Computed values

formula  space group  case  method  result
Li2GeTe3  No. 9  -  r²SCAN  cell volume per atom 30.5 Å^3/atom
KZn2(HPO4)(PO4)  No. 2  (101)-oriented surface  r²SCAN  surface energy per unit area 0.43 J/m^2